Simulation summary

crystal  symmetry  system  functional  remark  result  observed
TiWP2  P-3m1  Mo substituting for W, 1 in 9  PET-OMAD-S (machine-learned potential)  -  substitution energy -0.4 eV  -
Na3Sr3Sb2Bi  -  slab model of the (10-10) surface, about 14 Å thick (on the ordered crystal's own axes)  r2SCAN meta-GGA  -  ionization energy 2.9 eV  -
(100) In3BiTe4 surface  I4/mmm  6.2 Å film  HSE06 hybrid DFT  doubtful: it includes the strain energy of another functional's geometry  specific surface energy 0.1 J m⁻²  -
ditantalum silicide  Pnma  -  r2SCAN meta-GGA  -  a-axis length 6.721 angstrom; b 3.493 angstrom; unit cell dimension c 8.298 angstrom  -
(010) Ba2SrAl2As4 surface  C2/m  8.3 Å film  HSE06 hybrid DFT  -  calculated Eg 0.5 eV  -
orthorhombic lead chloride  -  -  HSE06 hybrid DFT  -  enthalpy of formation -1.2 eV/atom  formation enthalpy -359.1 kJ/mol (C23, 298 K)
KAs2  C2/m  Sr incorporated on the K sublattice, 1 in 12  r2SCAN meta-GGA  -  substitution energy 0.0 eV  -
Ba3AlN3  P63/m  (0001) surface, 11.1 Å film  TM  doubtful: it includes the strain energy of another functional's geometry  specific surface energy 0.5 J m⁻²  -
Zr5Si3  P-31m  Ge incorporated on the Si sublattice, 1 in 18  r2SCAN meta-GGA  -  a-axis length 8.003 angstrom; unit cell dimension c 5.570 angstrom; average distance from the dopant site to its 11 nearest neighbors 2.950 angstrom; per-atom volume change ΔV/V0 0.169 %  -
(001) plutonium dodecaboride surface  Fm-3m  11.1 Å film  HSE06 hybrid DFT  -  net spin moment 0.4 μ_B/atom  -
Sc8Ge3BiTe4  R-3m  Al incorporated on the Ge sublattice, 1 in 6  HSE06 hybrid DFT  -  substitution energy 2.1 eV  -
BeZn2Hg2Te5  P1  -  DFT-LDA  doubtful: it includes the strain energy of another functional's geometry  enthalpy of mixing ΔH_mix from the I-4 end members BeZn4Te5 and BeHg4Te5 4.065 meV per atom  -
Pt4Pd5Zn4  -  (110) film, about 14 Å thick (on the ordered crystal's own axes), with Ni for the outermost Pt  HSE06 hybrid DFT  -  calculated Eg 0.0 eV  -
HfTa5C5  C2/m  neutral B interstitial, 33-atom cell, from the pure elements  DFT (PBEsol)  -  energy of formation -1.2 eV  -
RbNaCdSe2  Cccm  -  DFT (PBEsol)  -  polycrystalline shear wave velocity 1.309 km/s; ΘD (elastic) 141.6 K  -
TiNbZnSn  Pmmm  neutral Sn on the Zn site, 32-atom cell  DFT (PBEsol)  -  density of electronic states g(E) within roughly 0.4 eV on either side of the Fermi level 0.524 states/eV per atom  -
La6BiSe5  C2/m  Te incorporated on the Se sublattice (site 1 of 3), 1 in 15  HSE03  -  density of electronic states g(E) within roughly 0.4 eV on either side of the Fermi level 0.482 states/eV per atom  -
Pt4B  R-3m  -  HSE06 hybrid DFT  doubtful: it includes the strain energy of another functional's geometry  enthalpy of formation -0.2 eV/atom  -
(10-10) Cd5ZnTe6 surface  P31m  6.8 Å film  MACE-MPA-0 (machine-learned potential)  -  specific surface energy 0.2 J m⁻²  -
(100) Ni7GaAs2 surface  I4/mmm  3.6 Å film  r²SCAN+rVV10  doubtful: the cells may differ in a second way, such as a distortion that only some of them made, so their differences needn't come from the stated change  electron work function 4.7 eV  -
Ti2MoAl3  -  (100) film, about 8 Å thick (on the ordered crystal's own axes), with Ga for the outermost Al  HSE06 hybrid DFT  -  electron work function 4.1 eV  -
TiSi  -  (010) film, about 8 Å thick, with Hf for the outermost Ti  DFT (PBEsol)  -  density of electronic states g(E) within roughly 0.2 eV on either side of the Fermi level 0.705 states/eV per atom  -
Ta2Co  I4/mcm  Si incorporated on the Co sublattice, 1 in 8  MS-B86bl  doubtful: it includes the strain energy of another functional's geometry  substitution energy -0.8 eV  -
NbVW2Si2C6  Cm  -  r2SCAN meta-GGA  -  ρ_calc 7.428 g/cm^3; mean nearest-neighbour distance 1.953 angstrom; a-axis length 17.61 angstrom; b 3.141 angstrom; unit cell dimension c 5.433 angstrom; angle between the a and c axes of the conventional cell 107.8 °  -